First-principles data

amorphous InGaZnO4, O atom (neighbours Ga at 1.81 Å (which has 4 O), Ga at 1.82 Å (4 O), Zn at 1.96 Å (4 O)), defect-free, quenched sample 3 by r2SCAN (remark: not checked against measurements; a learned potential made the glass) → initial-state ΔBE(O 1s) vs. the O mean in the defect-free film -0.05 eV